Within r2SCAN+rVV10 on rescaled r2SCAN geometries, interstitial B in AlNTi2 in P6_3/mmc (in 1 bar B2H6 + 1 bar H2, provided no compound precipitates) (remark: not checked against measurements; beyond the dilute limit, so only a formal value) is found to have a log10 of the boron solubility (atoms per host atom) at 400 °C of 0.6 and a log10 of the boron solubility (atoms per host atom) at 800 °C of 2.4.

the reaction ZrCpCl2* → ZrCpCl* + Cl* on Al-terminated D023-ZrAl3(110) was studied in harmonic transition-state theory on r2SCAN+rVV10//rev-vdW-DF2 (remark: the same calculation in rev-vdW-DF2 missed its lab check on barriers), where its log10 of the forward rate constant in s⁻¹ at 200 °C equals 8.1, its log10 of the forward rate constant in s⁻¹ at 300 °C equals 8.9, its log10 of the forward rate constant in s⁻¹ at 400 °C equals 9.5 and its lg(k_rev/s⁻¹) at 300 °C, site-normalised, unit coverages equals 6.8.